We ran r2SCAN+U on monoclinic BiFeO4 (space group P2/c) and found that its formation energy is -1.15 eV/atom.

When trigonal Ni4GdLa3 (space group P3m1) is calculated with r2SCAN meta-GGA, the magnetic moment is 0.00 μB/atom.

When monoclinic Ta10C9 (space group C2/m) is calculated with r2SCAN meta-GGA, the density is 14.49 g/cm³, the energy above competing phases is 20 meV/atom, the cohesive energy is 8.48 eV/atom and the states at Fermi level is 0.29 per eV per atom.

When trigonal Th2CH2 (space group P-3m1) is calculated with DFT (PBEsol), the magnetic moment is 0.00 μB/atom.

We ran r2SCAN meta-GGA on the neutral V(O) defect in trigonal ZnGeTeO6 (space group P312) and found that its change of the net moment by a vacancy is 0.00 μB.

When monoclinic CaSr2Li4Si2N6 (space group Cm) is calculated with HSE06 hybrid DFT, the calculated band gap is 3.78 eV.

We ran r2SCAN meta-GGA on hexagonal PaYAs2 (space group P6_3/mmc) and found that its formation energy is -1.44 eV/atom.

When orthorhombic Hf2MnO5 (space group Cmcm) is calculated with HSE06 hybrid DFT, the largest atomic moment is 4.14 μB, the magnetisation is 0.00 T and the lead of parallel spins over the best other order is -8 meV per magnetic atom.

When monoclinic HfBi10EuGe12Te36 (space group C2) is calculated with r2SCAN+rVV10 (remark: the magnetic order is undecided), the magnetic moment is 0.12 μB/atom.

When monoclinic InLa4RbTe4 (space group P2/m) (compare: mixture) is calculated with BEEF-vdW against the same mixture relaxed again, the energy in BEEF-vdW above the mixture of its competing phases is 44 meV per atom.

We ran r2SCAN+rVV10 on tetragonal HgRaTe2 (space group I4/mcm) and found that its calculated least direct gap is 1.73 eV.

When rhombohedral Hf3ScP2S4 (space group R-3m) is calculated with r2SCAN+rVV10, the volume is 20.6 Å³/atom.